diamond cubic Si in Fd-3m, C on Si's site next to a vacancy of Si, charge -1, spin 1/2, about Cs symmetry, nucleus: Si with 4 Si at 2.36 Å, 5.91 Å from the atom with the most spin, mean of 2 alike
functional: r2SCAN on HSE06 geometries
integrated spin magnetization in the atom's Voronoi volume: 0.016 electrons

4H-carborundum in P6_3mc, No. 186, Cl_C–V_C complex, 4H polytype, charge +2, spin 1/2, on the quasi-cubic site of C and the quasi-cubic site of C, about C1 symmetry, nucleus: Si with 2 C at 2.01 to 2.04 Å and 3 Si at 2.30 to 2.65 Å, 2.65 Å from the atom with the most spin
functional: PBEsol on HSE06 geometries
integrated spin magnetization in the atom's Voronoi volume: 0.115 electrons